Calculated properties

We ran r²SCAN+rVV10 shifted to the HSE06 gap on RbCrP2Se3S4 (No. 5) and found that its index of refraction along c at a wavelength of 589 nm is 2.32, its refractive index nb at 589 nm is 2.61 and its refractive index n at 589 nm for polarisation normal to (100) is 2.62. When Ti2FeCoPt2Al2 (No. 115) is calculated with r2SCAN, the principal EFG component Vzz at the Ti site is 0.75 ×10²¹ V/m², the (Vxx − Vyy)/Vzz at the Ti site is 0.95, the Ti NQCC (absolute value) is 4.48 MHz, the maximum titanium nuclear quadrupole resonance (NQR) frequency is 0.868 MHz, the principal EFG component Vzz at the Fe site is -0.82 ×10²¹ V/m² and the (Vxx − Vyy)/Vzz at the Fe site is 0.00. When half-Heusler ErPtSb is calculated with r2SCAN, the 11 component of the elastic stiffness tensor in Voigt notation is 183 GPa, the 12 component of the elastic stiffness tensor in Voigt notation is 77.8 GPa and the 44 component of the elastic stiffness tensor in Voigt notation is 58.3 GPa. When NiFeCrO4 (No. 4) is calculated with r²SCAN+U, the onset of opposite-spin states below the top of the valence band is 0.11 eV and the spin splitting between the conduction band edges is 0.54 eV. When V2CrMn (No. 225) is calculated with r2SCAN, the V atomic magnetic moment μ(V) is -1.40 μB, the Cr atomic magnetic moment μ(Cr) is 1.72 μB and the Mn atomic magnetic moment μ(Mn) is 2.09 μB. When Mn2FeZnN (No. 123) is calculated with r2SCAN, the shear modulus is 79.7 GPa, the elastic modulus (E) is 202 GPa, the Poisson ratio is 0.27, the theoretical density is 6.88 g cm⁻³, the bulk modulus −V(∂P/∂V) is 142 GPa and the universal anisotropy is 0.13. We ran r2SCAN on Er2Ni12As7 (No. 174) and found that its average interband ε₂ between 800 and 2500 nm is 40. We ran r2SCAN on Co5Si (No. 59) and found that its shear modulus is 70.6 GPa, its elastic modulus (E) is 189 GPa, its Poisson ratio is 0.34, its theoretical density is 8.25 g cm⁻³, its bulk modulus −V(∂P/∂V) is 192 GPa and its universal anisotropy is 5.9. When Pd7Cu2 (No. 12) is calculated with r2SCAN, the atomic volume is 14.2 Å³ per atom. We ran r2SCAN on Na2AgPbF6 (No. 146) and found that its σ_abs/V for a small spherical nanoparticle in water at λ = 400–700 nm is 1.5 μm²/μm³ and its σ_abs/V for a small spherical nanoparticle in water at λ = 700–1350 nm is 19 μm²/μm³. When bcc La is calculated with r2SCAN, the d ln μ/d ln V of the magnetic moment μ is -0.20 and the bulk modulus −V(∂P/∂V) is 26.1 GPa. As measured, La (α, dhcp, P63/mmc) has a bulk modulus of 27.9 GPa. When Ba3Au3Sn8 (No. 12) is calculated with r2SCAN, the atomic volume is 29.8 Å³ per atom.